First-principles data

With HSE06, we obtain for Zr2Co2Al(010) in Immm (15.6 Å thick) a density of states N(E) averaged over approximately EF ± 0.2 eV of 0.474 states/eV per atom. Calculations on Ag2AlTe3(010) in Cc (13.3 Å thick) with PBEsol yield a density of states N(E) averaged over approximately EF ± 0.2 eV of 0.659 states/eV per atom. Calculations on Y4RuNi3(110) in P4/mmm (4.7 Å thick) with r2SCAN yield a density of states N(E) averaged over approximately EF ± 0.2 eV of 0.815 states/eV per atom. With r2SCAN, we obtain for Co3Pd in Pm-3m a density of states N(E) averaged over approximately EF ± 0.2 eV of 0.742 states/eV per atom, an average vF of 3.648 10⁵ m/s, a spin polarization P close to the Fermi level of -63.48 % and a highest spin moment of any atom of 2.029 μB.